LAK predicts that a stack of amorphous HfO2 between Pt(111) electrodes (interface 1) (remark: one small model of the interface; run without spin; the same calculation in HSE06 failed its lab check on electron barriers) has a p-type Schottky barrier height (Fermi level to oxide VBM) of 1.82 eV.